DFT results

We ran GGA-PBEsol on the Ti-doped Σ5 (210)[001] symmetric tilt grain boundary in bcc Mo (areal solute density 1.13 atoms/nm²) (remark: the same calculation in r2SCAN missed its lab check; the solute's site lies off the boundary plane) and found that its minimum segregation energy over all sites, relative to the most stable bulk Mo site (negative if bound) is 0.06 eV.